Computed values

Al(CH3CH(CH2)CH3)2Cl adsorbed on Al/Ir-terminated IrAl(110) / rev-vdW-DF2 (remark: an adsorbate has partly split) / shortest adsorbate-to-substrate Al–Ir bond distance 2.50 Å / shortest bond from adsorbate Al to surface Al 3.17 Å / shortest adsorbate-to-substrate Cl–Al bond distance 2.56 Å / shortest adsorbate-to-substrate Cl–Ir bond distance 2.57 Å / maximum Al–C bond distance in the adsorbate 2.01 Å / maximum C-C bond length within the adsorbate 1.53 Å
solid Zn2(C10H24N3O)2(Me)2 (C10H24N3O has SMILES CN(C)CC([O-])(CN(C)C)CN(C)C), molecular crystal, space group P21/c, Z = 2 in the primitive cell / rev-vdW-DF2 / density 1.320 g/cc / lattice parameter (unique axis) 13.663 Å / lowest optic mode frequency at the Brillouin-zone centre 33 cm-1
Si0.5Ge0.5(100)(2×1) with two H per dimer (one on each atom), etch step (*Si)SiH3 + *Ge-H → *Si + *Ge + SiH4(g) (SiH4 leaving, with a neighbour's H; once the site has reacted with 2 H2), before its 2.35 Å bond breaks, the reacting Si has bonded neighbors H at 1.48, 1.48, 1.49 Å and Si at 2.35 Å, simulation cell area 1.22 nm² / HSE06-D3(BJ)//r2SCAN+rVV10 (remark: r2SCAN+rVV10 missed its lab check on desorption; may include the relief of strain in an etched pit; one random arrangement of the alloy) / net energy change of the reaction ending in isolated products 1.64 eV / desorption energy of the gas-phase product 0.36 eV
MeOH adsorbed on bare cubic TaN(100), distorted, coverage 0.65 per nm², intact / r2SCAN+rVV10 (remark: this method missed its lab check; the thin slab distorts; the surface is metastable, as it has a lower form) / E_ads (negative for stable adsorption) -1.24 eV
gaseous AsH(OH)⁺, singlet, cation of: hydrido(hydroxo)arsenic / ωB97X-D3(BJ) / zero-point vibrational energy (ZPVE) 0.591 eV
amorphous HfO2 with 6.7 OH per nm², HfCl4 adsorbed on a full inhibitor layer of butylamine (bound by BuNH2 + OH* → C4H10N* + H2O; 4.2 per nm²), less one molecule per cell,, 1.19 nm² cell / r2SCAN+rVV10 (remark: one patch of a glass that a learned potential made) / nearest-neighbor distance from the molecule's Cl to surface Hf 3.07 Å / nearest-neighbor distance from the molecule's Hf to surface O 2.08 Å / height of the precursor Hf atom above the topmost heavy atom of the undisturbed layer -3.3 Å / net charge of the adsorbed molecule by Bader charge analysis -0.17 e
tantalum (#229), Ru impurity / PBEsol on r2SCAN geometries (remark: the same calculation in r2SCAN missed its lab check; this route is in doubt) / equilibrium activation enthalpy of interstitial diffusion, with its most stable site as the zero of energy 4.74 eV
PSG with a 1:8 P:Si atomic ratio (modeled as Si32P4O74), reaction Si-O + H2O → Si-OH + H-O of one molecule with one Si-O bond, one bond chosen as representative, 1.62 Å long, coordination 4 O at the attacked Si and 2 Si at the leaving O, angle at that O 148° / r2SCAN on r2SCAN+rVV10 geometries (remark: the same calculation in r2SCAN+rVV10 missed its lab check on reaction energies; the glass is a bond-switching model) / net reaction energy E_rxn (reference: molecule in vacuum and empty glass matrix, negative values favorable) 0.62 eV
surface decomposition of SiFCH3* to SiCH3* + F* on the Si termination of tetragonal-phase WSi2(112) / RPBE//rev-vdW-DF2 (remark: the surface itself rearranges) / ETS − EIS, with the adsorbed reactant as initial state 0.68 eV
reaction 1/2 [CoCl2]2(g) + 3 SiH3CH3(g) → CoSi2(s) + SiCl2(g) + 3 H2(g) + 3 CH4(g) / RPBE//rev-vdW-DF2 (remark: this method missed its lab check, putting depositions too far uphill) / ZPE-uncorrected reaction energy (electronic energies only) -2.71 eV / reaction free energy ΔG(T = 200 °C, pi = 1 bar for each gas) -4.30 eV / reaction free energy ΔG(T = 300 °C, pi = 1 bar for each gas) -4.62 eV / reaction free energy ΔG(T = 400 °C, pi = 1 bar for each gas) -4.95 eV
Hf2Zn (I4/mmm), r2SCAN structure / PBEsol + Boltzmann transport with a constant mean free path (remark: the same calculation in r2SCAN missed its lab check) / 1/(e·abs(mean RH)) at 295 K 1.95 ×10²² cm⁻³ / ratio of Hall mobility to mean free path (in nm) at 295 K 2.57 cm²/(V s)
diamond cubic silicon (#227), interstitial Na, most stable configuration on the diffusion path / DFT-PBEsol (remark: the same calculation in r2SCAN missed its lab check) / principal value of the isotropic elastic dipole tensor, P, for q = +1 and EF = E_VBM (positive = expansive) 8.6 eV
wurtzite AlN with 16.7% Zn and 16.7% Si on the cation sublattice, (0001) film, +1% biaxial strain, one Al32Zn8Si8N48 SQS / DFT (LDA) (remark: not checked against measurements) / lattice parameter a 3.110 Å / unit-cell dimension along the c axis 4.938 Å
adsorbed AlCp(CH$_3$CH(CH$_2$)CH$_3$)2 on the Al–Ni-terminated (110) surface of NiAl / rev-vdW-DF2 (remark: some starts fell apart, so it may be short-lived) / change in zero-point vibrational energy (ZPVE) upon adsorption -0.05 eV / net Bader charge of the adsorbate -0.10 e / ΔWF on adsorption, 1.64 nm² per adsorbate -0.38 eV / maximum harmonic vibrational wavenumber of the adsorbate 3136 cm-1
hydrogenated amorphous silicon carbon nitride (SiCN:H) with 39 at.% H (model composition Si36N22C28H54), reaction Si-N + CH3OH → Si-OCH3 + H-N of one molecule with one Si-N bond, at one 1.75 Å bond picked for a low transition state, with the attacked Si bonded to 1 H and 3 N, and the leaving N to 3 Si at angles of 113° and 122° to the bond, at the transition state / r2SCAN+rVV10 (remark: the glass is a bond-switching model; the highest of 2 saddles) / QTAIM charge of the attacked Si center 2.99 e / AIM charge on the departing nitrogen atom -2.17 e / Bader charge q of the O from the incoming molecule -1.27 e / net Bader charge on the transferring H 0.56 e
polar Pca2₁ phase of HfO2 with 6.25 cat.% La and compensating vacancies on 1.56% of O sites, (001) thin film under +3% epitaxial strain, equal biaxial, one Hf30La2O63 SQS supercell, single-domain, Cartesian 1 along the longest lattice vector of the polar cell, 3 along +P with fluorite as the zero of polarization / DFT-PBEsol (remark: not checked against measurements) / clamped-film piezoelectric coefficient d33,f along the film normal -12.80 pm/V